Calculated properties

Q: What does DFT-PBEsol give for palladium(II) selenide (space group P63/mmc) (remark: doubtful)?
A: The mean carrier speed at the Fermi energy is 4.697 10⁵ m/s.

Task: estimate the DFT (LDA) result for a (0001)-oriented surface of Mg3Au (space group P63/mmc) (thickness t = 4.3 Å).
Answer: near-Fermi-level density of states (DOS, window half-width ≈ 0.2 eV) 0.349 states/eV per atom

Task: estimate the PET-OMat-S (machine-learned potential) result for Pt3In5Ga (space group I-4m2).
Answer: wavenumber of the lowest-lying optical phonon at the Brillouin zone centre (negative if imaginary) 46.89 1/cm

Task: estimate the PBE+D3(BJ) result for an ultrathin sheet of ScSbSe2Te (space group R3m) (2-layer slab) (remark: doubtful).
Answer: work function 3.82 eV

Task: estimate the revPBE result for a (110)-oriented surface of TaTiC2 (space group P4/mmm) (thickness t = 4.4 Å).
Answer: near-Fermi-level density of states (DOS, window half-width ≈ 0.2 eV) 0.352 states/eV per atom

Task: estimate the r2SCAN+rVV10 result for a substitutional antimony impurity at the platinum site (SbPt) in TiPtS2Se2 (space group P-3m1) (substituted fraction x = 1/4) (remark: doubtful: it includes the strain energy of another functional's geometry).
Answer: substitutional energy 0.92 eV

Task: estimate the PET-OMat-S (machine-learned potential) result for a substitutional tin impurity at the aluminum site (SnAl) (site 2 of 2) in ordered AlAs0.5Sb0.5 (space group P2) (substituted fraction x = 1/12).
Answer: substitutional energy 0.93 eV

Q: What does optB88-vdW give for neutral tellurium on the germanium site (TeGe) in hexagonal GST124 (space group R-3m) (vs. pure elements, 28 atoms/cell)?
A: The formation energy is 0.29 eV.